Simulation summary

With SevenNet-l3i5 (machine-learned potential), we obtain for orthorhombic YNi2Rh3 (space group Cmmm, orthorhombic) an E_form of -0.33 eV/atom.

Calculations on a neutral carbon-on-germanium antisite defect (C(Ge)) (next to 3 C) in rhombohedral Ge3C (space group R3m, rhombohedral) (Ge-rich limit, 28-atom supercell) with DFT-LDA (remark: doubtful: it includes the strain energy of another functional's geometry) yield a defect formation energy of 2.01 eV.

With HSE06@PBE, we obtain for tetragonal SnGeSeTe(110) (space group P4mm, tetragonal) (thickness t = 8.9 Å) (remark: doubtful: the step to a band edge, which was taken from another method's bands, may not hold here) an electron affinity (EA) of 3.74 eV.

Calculations on the (111) surface of Cs2ZrI6 (space group Fm-3m) (6.7 Å film) with TPSS yield an ionization potential (IP) of 5.79 eV.

With DFT-LDA, we obtain for orthorhombic TaVH (space group Fdd2, orthorhombic) a calculated E_gap of 0.00 eV.

Calculations on CsCl-type RbI(110) (space group Pm-3m, cubic) (thickness t = 9.2 Å) with DFT (PBEsol) yield an average nearest-neighbor distance of 3.735 angstrom, a slab thickness d between the centres of the outermost atoms of 6.182 angstrom and a minimum interatomic distance of 3.699 angstrom.

With DFT (PBE), we obtain for Al substituting for Zn in Zn2SSe (space group P-4m2) (under +0.5% of biaxial strain in the (001) plane, 25% Al) a calculated widest DOS gap near the Fermi level EF of 1.433 eV and a calculated energy gap between occupied and unoccupied states of 0.000 eV.

With DFT-LDA, we obtain for a neutral Sr vacancy (site 2 of 2) in Sr3ZrTi2O9 (space group P-3m1) (30-atom cell) a calculated widest DOS gap near the Fermi level EF of 2.270 eV and a calculated energy gap between occupied and unoccupied states of 0.000 eV.

With r²SCAN+D3(BJ), we obtain for an ultrathin sheet of monoclinic TaMoSe4 (space group Cm, monoclinic) (layer count 1) a workfunction of 5.60 eV.

With DFT (PBEsol), we obtain for monoclinic YScInN3 (space group P2/m, monoclinic) a Hill shear modulus of 108.4 GPa, a Hill Young's modulus EH of 271.9 GPa, an isotropic Poisson ratio (VRH) of 0.254, an aggregate compressional wave velocity VP of 7.208 km s⁻¹, a polycrystalline shear wave velocity of 4.138 km s⁻¹ and a ΘD (elastic) of 586.4 K.

With PW91, we obtain for orthorhombic Ta2Mo(001) (space group Fmmm, orthorhombic) (thickness t = 6.8 Å) a N(E) within ~0.2 eV of EF of 1.177 states/eV per atom.

With DFT (PBE), we obtain for monoclinic Y9Sc2InN12 (space group C2/m, monoclinic) a volume per atom of 14.1 Å³/atom.

Calculations on hcp Mg (space group P63/mmc) with DFT (PBEsol) yield a lattice parameter a of 3.179 angstrom, a c of 5.135 angstrom, a density ρ of 1.796 g cm⁻³, an average nearest-neighbor distance of 3.156 angstrom and a minimum interatomic distance of 3.156 angstrom. When Mg (P63/mmc) is measured, a = 3.21 Å (hex) and the density is 1.74 g/cm³ (cast).

Calculations on trigonal MgZn2Te3(11-20) (space group P3m1, trigonal) (thickness t = 6.5 Å) with DFT (PBEsol) yield a γ_surf of 0.35 J m-2.

Calculations on zinc-blende BeSe (space group F-43m, cubic) with HSE06 hybrid DFT yield a calculated widest DOS gap near the Fermi level EF of 3.554 eV and a calculated energy gap between occupied and unoccupied states of 3.554 eV. In the lab, it shows a band gap of 4.3 eV (adamantine, 300 K).

Calculations on rhombohedral TaCo2Ni (space group R-3m, rhombohedral) with r2SCAN meta-GGA yield an E_form of -0.20 eV/atom.

With DFT (PBEsol), we obtain for a neutral Mn vacancy in LiMnRhO4 (space group Imma) (28-atom cell) a mean outward displacement of first-shell atoms from the defect site of 0.243 angstrom and a maximum host-atom displacement of 0.349 angstrom.

With optB88-vdW, we obtain for a neutral missing tin atom (v(Sn)) in monoclinic SnPtTe4 (space group P2/m, monoclinic) (24-atom cell, chemical potentials of the pure elements) a defect formation energy of 1.50 eV.

Calculations on monoclinic BiSb3S3Te3 (space group Cm, monoclinic) with PBE+D3(BJ) yield a me* of 0.23 m_e.

Calculations on orthorhombic SnGeSi6O16 (space group Fmmm, orthorhombic) with DFT (PBE) yield a hole effective mass (harmonic mean over directions) of 1.370 m_e and a mixing enthalpy with respect to Pmmm GeSi3O8 and Pmmm SnSi3O8 of -1.226 meV/atom.

Calculations on tetragonal CdZnSe2 (space group P-4m2, tetragonal) ((001) biaxial strain, ε∥ = +3%) with DFT (PBEsol) yield a lattice parameter a of 4.243 angstrom and a c of 5.693 angstrom.

Calculations on an ultrathin sheet of monoclinic Bi2ScSbSe2Te4 (space group Pm, monoclinic) (layer count 1) with DFT-LDA (remark: doubtful) yield an electron affinity (EA) of 4.45 eV.

Calculations on manganese replacing iron (Mn(Fe)) in tetragonal LiFeP (space group P4/nmm, tetragonal) (1 out of 8) with vdW-DF (remark: doubtful: it includes the strain energy of another functional's geometry) yield a substitution energy of 0.03 eV.

Calculations on arsenic replacing sulfur (As(S)) (site 4 of 4) in hexagonal WMo3S8 (space group P-6m2, hexagonal) (1 out of 24) with rVV10 yield a lattice parameter a of 3.225 angstrom, a c of 24.81 angstrom, a doped-site bond distance d_avg, averaged over the 3 nearest neighbours of 2.575 angstrom and a relative variation of the volume per atom of 0.353 %.